Computed values

[r²SCAN] triclinic KMoS2 (P-1): magnetization M = 0.0 μ_B/atom
[r²SCAN+D3] monoclinic TeSe2 (C2): magnetization M = 0.0 μ_B/atom
[PBE] WSb2O6 (P21/c): magnetization M = 0.0 μ_B/atom
[r²SCAN+rVV10] orthorhombic AgSrScTe3 (Cmcm): magnetization M = 0.0 μ_B/atom
[r²SCAN+rVV10] triclinic Na3B2Cl9 (P-1): magnetization M = 0.0 μ_B/atom
[r²SCAN] monoclinic AlSi2P5 (P2_1): magnetization M = 0.0 μ_B/atom
[r²SCAN0] hexagonal TlB2F7 (P-6m2): magnetization M = 0.0 μ_B/atom
[r²SCAN] trigonal K4Te2(CO3) (P-3m1): magnetization M = 0.0 μ_B/atom